DFT results

[r2SCAN+SOC] hannayite ((NH4)2Mg3(HPO4)4·8H2O): SOC-induced valence-band spin splitting = 0.00 meV, linear-in-k valence-band spin-splitting parameter = 0.00 eV Å, conduction-band spin splitting = 0.00 meV, CB spin-splitting coefficient α = 0.00 eV Å
[r2SCAN+SOC] TlPaTiO5 (space group C2/c): SOC-induced valence-band spin splitting = 0.00 meV, linear-in-k valence-band spin-splitting parameter = 0.00 eV Å, conduction-band spin splitting = 0.00 meV, CB spin-splitting coefficient α = 0.00 eV Å
[r2SCAN+SOC] Y3BS6 (space group Cmc21): SOC-induced valence-band spin splitting = 0.00 meV, conduction-band spin splitting = 0.00 meV
[r2SCAN+SOC] Rb2Ba(CO3)2 (space group R-3m): SOC-induced valence-band spin splitting = 0.00 meV, linear-in-k valence-band spin-splitting parameter = 0.00 eV Å, conduction-band spin splitting = 0.00 meV, CB spin-splitting coefficient α = 0.00 eV Å
[r2SCAN+SOC] SnGe2Se3 (space group P21/m): SOC-induced valence-band spin splitting = 0.00 meV, linear-in-k valence-band spin-splitting parameter = 0.00 eV Å, conduction-band spin splitting = 0.00 meV, CB spin-splitting coefficient α = 0.00 eV Å
[r2SCAN+SOC] C4H6N4O8 (space group P-1): SOC-induced valence-band spin splitting = 0.00 meV, linear-in-k valence-band spin-splitting parameter = 0.00 eV Å, conduction-band spin splitting = 0.00 meV, CB spin-splitting coefficient α = 0.00 eV Å
[r2SCAN+SOC] AgPtScO4 (space group Imma): SOC-induced valence-band spin splitting = 0.00 meV, linear-in-k valence-band spin-splitting parameter = 0.00 eV Å, conduction-band spin splitting = 0.00 meV, CB spin-splitting coefficient α = 0.00 eV Å
[r2SCAN+SOC] Lu2CrH6 (space group Fm-3m): SOC-induced valence-band spin splitting = 0.00 meV, linear-in-k valence-band spin-splitting parameter = 0.00 eV Å, conduction-band spin splitting = 0.00 meV, CB spin-splitting coefficient α = 0.00 eV Å
[r2SCAN+SOC] C12H26Cl2N2O2 (space group P-1): SOC-induced valence-band spin splitting = 0.00 meV, linear-in-k valence-band spin-splitting parameter = 0.00 eV Å, conduction-band spin splitting = 0.00 meV, CB spin-splitting coefficient α = 0.00 eV Å
[r2SCAN+SOC] Na2CeCu2S4 (space group C2/m): SOC-induced valence-band spin splitting = 0.00 meV, linear-in-k valence-band spin-splitting parameter = 0.00 eV Å, conduction-band spin splitting = 0.00 meV, CB spin-splitting coefficient α = 0.00 eV Å
[r2SCAN+SOC] Ag8SnTe6 (space group Pmn21): SOC-induced valence-band spin splitting = 5 meV, linear-in-k valence-band spin-splitting parameter = 0.33 eV Å, conduction-band spin splitting = 6 meV, CB spin-splitting coefficient α = 0.37 eV Å
[r2SCAN+SOC] Ba6La2Ga4O15 (space group Cc): SOC-induced valence-band spin splitting = 0.00 meV, conduction-band spin splitting = 0.00 meV
[r2SCAN+SOC] KAg2F3 (space group Cmc21): SOC-induced valence-band spin splitting = 0.00 meV, conduction-band spin splitting = 0.00 meV
[r2SCAN+SOC] Ca3Sn2 (space group P43212): SOC-induced valence-band spin splitting = 23 meV, conduction-band spin splitting = 2 meV
[r2SCAN+SOC] AuAlS2 (space group P2/c): SOC-induced valence-band spin splitting = 0.00 meV, linear-in-k valence-band spin-splitting parameter = 0.00 eV Å, conduction-band spin splitting = 0.00 meV, CB spin-splitting coefficient α = 0.00 eV Å
[r2SCAN+SOC] C3H4N4 (space group P-1): SOC-induced valence-band spin splitting = 0.00 meV, linear-in-k valence-band spin-splitting parameter = 0.00 eV Å, conduction-band spin splitting = 0.00 meV, CB spin-splitting coefficient α = 0.00 eV Å